Calculated properties

When Mg$_3$InSn$_4$ [#123] is calculated with r2SCAN meta-GGA, the intensity reflection coefficient at 450 nm is 80 %, the intensity reflection coefficient at 550 nm is 82 %, the intensity reflection coefficient at 633 nm is 82 % and the intensity reflection coefficient at 650 nm is 82 %.

When SrAgSn3 [Cmcm] is calculated with r2SCAN meta-GGA, the intensity reflection coefficient at 450 nm is 59 %, the intensity reflection coefficient at 550 nm is 56 %, the intensity reflection coefficient at 633 nm is 54 % and the intensity reflection coefficient at 650 nm is 54 %.

We ran r2SCAN meta-GGA on Lu$_2$PtSi [#38] and found that its intensity reflection coefficient at 450 nm is 53 %, its intensity reflection coefficient at 550 nm is 54 %, its intensity reflection coefficient at 633 nm is 52 % and its intensity reflection coefficient at 650 nm is 52 %.

When YAg$_2$Ga [#194] is calculated with r2SCAN meta-GGA, the intensity reflection coefficient at 450 nm is 46 %, the intensity reflection coefficient at 550 nm is 45 %, the intensity reflection coefficient at 633 nm is 41 % and the intensity reflection coefficient at 650 nm is 38 %.

When LiBa$_2$AlGe$_2$ [#72] is calculated with r2SCAN meta-GGA, the intensity reflection coefficient at 450 nm is 49 %, the intensity reflection coefficient at 550 nm is 46 %, the intensity reflection coefficient at 633 nm is 46 % and the intensity reflection coefficient at 650 nm is 46 %.

We ran r2SCAN meta-GGA on Fe$_3$Ni$_3$Al$_2$ [#47] and found that its intensity reflection coefficient at 450 nm is 51 %, its intensity reflection coefficient at 550 nm is 52 %, its intensity reflection coefficient at 633 nm is 52 % and its intensity reflection coefficient at 650 nm is 53 %.

When LaPdSn$_2$ [#11] is calculated with r2SCAN meta-GGA, the intensity reflection coefficient at 450 nm is 47 %, the intensity reflection coefficient at 550 nm is 49 %, the intensity reflection coefficient at 633 nm is 51 % and the intensity reflection coefficient at 650 nm is 52 %.

When TaVWMo3 [P21/m] is calculated with r2SCAN meta-GGA, the intensity reflection coefficient at 450 nm is 58 %, the intensity reflection coefficient at 550 nm is 58 %, the intensity reflection coefficient at 633 nm is 59 % and the intensity reflection coefficient at 650 nm is 60 %.

We ran r2SCAN meta-GGA on Ti$_3$Fe$_2$Ag [#123] and found that its intensity reflection coefficient at 450 nm is 50 %, its intensity reflection coefficient at 550 nm is 49 %, its intensity reflection coefficient at 633 nm is 56 % and its intensity reflection coefficient at 650 nm is 58 %.

We ran r2SCAN meta-GGA on LaPd$_6$Te$_2$ [#107] and found that its intensity reflection coefficient at 450 nm is 45 %, its intensity reflection coefficient at 550 nm is 46 %, its intensity reflection coefficient at 633 nm is 51 % and its intensity reflection coefficient at 650 nm is 52 %.

When Sc$_5$Pd$_2$Pt$_5$ [#12] is calculated with r2SCAN meta-GGA, the intensity reflection coefficient at 450 nm is 37 %, the intensity reflection coefficient at 550 nm is 50 %, the intensity reflection coefficient at 633 nm is 58 % and the intensity reflection coefficient at 650 nm is 59 %.

When Cu2Au3 [C2/m] is calculated with r2SCAN meta-GGA, the intensity reflection coefficient at 450 nm is 52 %, the intensity reflection coefficient at 550 nm is 61 %, the intensity reflection coefficient at 633 nm is 69 % and the intensity reflection coefficient at 650 nm is 71 %.

When CaMg3Cu2 [P6/mmm] is calculated with r2SCAN meta-GGA, the intensity reflection coefficient at 450 nm is 69 %, the intensity reflection coefficient at 550 nm is 79 %, the intensity reflection coefficient at 633 nm is 81 % and the intensity reflection coefficient at 650 nm is 81 %.

When Hf$_2$CuZn$_3$ [#69] is calculated with r2SCAN meta-GGA, the intensity reflection coefficient at 450 nm is 41 %, the intensity reflection coefficient at 550 nm is 50 %, the intensity reflection coefficient at 633 nm is 56 % and the intensity reflection coefficient at 650 nm is 57 %.

We ran r2SCAN meta-GGA on Sr$_2$CuAl$_2$ [#71] and found that its intensity reflection coefficient at 450 nm is 52 %, its intensity reflection coefficient at 550 nm is 57 %, its intensity reflection coefficient at 633 nm is 56 % and its intensity reflection coefficient at 650 nm is 58 %.

We ran r2SCAN meta-GGA on LiMnTeO$_6$ [#149] and found that its intensity reflection coefficient at 450 nm is 20 %, its intensity reflection coefficient at 550 nm is 14 %, its intensity reflection coefficient at 633 nm is 11 % and its intensity reflection coefficient at 650 nm is 11 %.

When La2Ge2Se [R-3m] is calculated with r2SCAN+rVV10, the intensity reflection coefficient at 450 nm is 36 %, the intensity reflection coefficient at 550 nm is 46 %, the intensity reflection coefficient at 633 nm is 62 % and the intensity reflection coefficient at 650 nm is 62 %.

We ran r2SCAN meta-GGA on NbNi$_7$As$_2$ [#139] and found that its intensity reflection coefficient at 450 nm is 56 %, its intensity reflection coefficient at 550 nm is 60 %, its intensity reflection coefficient at 633 nm is 63 % and its intensity reflection coefficient at 650 nm is 64 %.

When ScCuZn3 [P21/m] is calculated with r2SCAN meta-GGA, the intensity reflection coefficient at 450 nm is 55 %, the intensity reflection coefficient at 550 nm is 58 %, the intensity reflection coefficient at 633 nm is 60 % and the intensity reflection coefficient at 650 nm is 61 %.

We ran r2SCAN meta-GGA on Pd$_{15}$Bi$_4$Sb [#123] and found that its intensity reflection coefficient at 450 nm is 64 %, its intensity reflection coefficient at 550 nm is 65 %, its intensity reflection coefficient at 633 nm is 66 % and its intensity reflection coefficient at 650 nm is 66 %.

We ran r2SCAN meta-GGA on MgNbRhZn [F-43m] and found that its intensity reflection coefficient at 450 nm is 60 %, its intensity reflection coefficient at 550 nm is 65 %, its intensity reflection coefficient at 633 nm is 66 % and its intensity reflection coefficient at 650 nm is 66 %.

When Ba$_5$AuZn$_4$ [#123] is calculated with r2SCAN meta-GGA, the intensity reflection coefficient at 450 nm is 63 %, the intensity reflection coefficient at 550 nm is 56 %, the intensity reflection coefficient at 633 nm is 48 % and the intensity reflection coefficient at 650 nm is 48 %.

When ZrCuAgZn [#216] is calculated with r2SCAN meta-GGA, the intensity reflection coefficient at 450 nm is 46 %, the intensity reflection coefficient at 550 nm is 41 %, the intensity reflection coefficient at 633 nm is 48 % and the intensity reflection coefficient at 650 nm is 50 %.

When orthorhombic MnCoSi [Pnma] is calculated with r2SCAN meta-GGA, the intensity reflection coefficient at 450 nm is 51 %, the intensity reflection coefficient at 550 nm is 54 %, the intensity reflection coefficient at 633 nm is 54 % and the intensity reflection coefficient at 650 nm is 54 %.